Task: estimate the r²SCAN+rVV10 result for orthorhombic caesium lead chloride in Pnma, No. 62.
Answer: absolute ratio of negative- to positive-Grüneisen mode contributions to thermal expansion at 300 K, calculated with r²SCAN 6 %

Q: What does DFT-r2SCAN give for Cs₃P₇ in P4₁, No. 76?
A: The absolute ratio of negative- to positive-Grüneisen mode contributions to thermal expansion at 300 K, calculated with r²SCAN is 0.0 %.